Simulation summary

Within DFT (r2SCAN), epsilon-tantalum nitride in No. 189 ((0001) biaxial strain, ε = -0.8%) is found to have a unit-cell edge length a of 5.159 angstrom, a c of 2.920 angstrom, a crystal density of 14.43 g cm⁻³, a ⟨d_NN⟩ of 2.072 angstrom, a min. Ta–1NN distance of 2.029 angstrom and a longest Ta bond length in the first coordination shell of 2.157 angstrom. Experimentally, unstrained TaN (hexagonal, P-62m) has a density of 14.36 g/cm³ (theoretical density). Experimentally, unstrained TaN (ε, hexagonal, P-62m) has a = 5.191, c = 2.906 Å.